| crystal | symmetry | theory | shear modulus [GPa] | Young's modulus [GPa] |
|---|---|---|---|---|
| Pt5HgP | P4/mmm | r²SCAN | 57 | 157 |
| ZrCu2Zn | Fm-3m | r²SCAN | 50 | 134 |
| Y7Cu3Te12 | P1 | r²SCAN | 22 | 55 |
| chalcopyrite CuAlS2 | I-42d | r²SCAN+rVV10 | 38 | 100 |
| Pd3PtSe4 | P42/m | r²SCAN | 28 | 78 |
| CuBe2GaS4 | I-4 | r²SCAN | 53 | 134 |
| CaNi2Zn3 | P6/mmm | r²SCAN | 40 | 105 |
| BaCu2Ga2 | C2/c | r²SCAN | 25 | 66 |
| PbZr4Se8 | R-3m | r²SCAN+rVV10 | 26 | 65 |
| Mg3HgSe4 | P-43m | r²SCAN | 16 | 44 |
| Ti3NbC | C2/m | r²SCAN | 60 | 160 |
| Zr3Cd3O | Fd-3m | r²SCAN | 60 | 153 |
| Ta2OsAl3 | P63/mmc | r²SCAN | 116 | 292 |
| RbAg4Cd8 | I4/mmm | r²SCAN | 9 | 26 |
| ScTi2Sn | Cmcm | r²SCAN+rVV10 | 54 | 137 |
| Li6TlPb | R-3m | r²SCAN+rVV10 | 17 | 43 |